DFT results

1. Si, substitutional gold impurity next to a substitutional gallium impurity, charge -1, spin 1/2, about Cs symmetry, nucleus: Si with 3 Si at 2.32 to 2.36 Å and 1 Au at 2.36 Å, 4.1 Å from the atom with the most spin: DD-PBE0 on HSE06 geometries site spin magnetisation (Voronoi-cell integration) 0.008 electrons
2. substitutional Cl on the Ni site at the coincidence-site-lattice interface between Si-terminated NiSi2(111) and Ti-terminated TiN(111), substituting for Ni 0.6 Å from the interface plane, one solute atom per 0.88 nm², matched at 7:12 surface cells, rotated by 10.9°, TiN strained by -2.8% and -2.8%: DFT-r2SCAN (remark: not checked against measurements; an idealized interface, with no sites tried inside the TiN; the solute relaxes over 1 Å off that site) segregation energy relative to a substitutional site in bulk NiSi2 (negative = favorable segregation) -2.26 eV
3. gas-phase proton-transfer reaction Ru(OH)2Cl2 + H2O → Ru(OH)3Cl + HCl: r²SCAN-D4//ωB97X-D3(BJ) (remark: the same calculation in ωB97M-V missed its lab check on transition metals' reaction enthalpies) molar reaction enthalpy ΔrH at T = 298 K 15.6 kJ mol⁻¹
4. atomic N adsorbed on bare Ge(111), with adatoms and rest atoms (2×2), coverage 0.60 per nm²: r²SCAN+rVV10 (remark: a bond of the surface opens) adsorbate charge state from Bader charge analysis (net charge, electron gain negative) -1.45 e, E_vac(after adsorption) − E_vac(before adsorption) 0.08 eV, absolute value of the Hirshfeld magnetic moment on the adsorbate 0.02 μB